Simulation summary

wurtzite gallium nitride in No. 186, nearest-neighbor Fe_Ga–S_N pair, charge 0, spin 2, about Cs symmetry, nucleus: Ga with 4 N at 1.90 to 1.97 Å, 3.27 Å from the atom with the most spin, mean of 2 alike; HSE06 (remark: the isotropic part lacks core polarization); ⁶⁹Ga principal hyperfine coupling constant (smallest in magnitude): 7.70 MHz; ⁶⁹Ga A-tensor eigenvalue of intermediate magnitude: 8.56 MHz; gallium-69 hyperfine parameter along the principal axis of strongest coupling: 10.3 MHz